Computed values

According to rev-vdW-DF2, the band of the Si-O stretch of OH bonded to Hf and Si (one mode per cell) at the reacting site after the step Ge-O-H* + HfCl4 → Ge-O-HfCl3* + HCl (earlier: GeCl4 binds at O-H and loses Cl as HCl, then H2O replaces the grafted group's Cl with OH, releasing HCl (three times)) on α-cristobalite SiO2(101) with a single-silanol density of 4.9 nm⁻² (1.6 nm² cell) (remark: such values missed their lab check in r2SCAN+rVV10; the product may have lower forms; less sure, as it couples to atoms that were held) has a wave number (harmonic) of 764 cm⁻¹.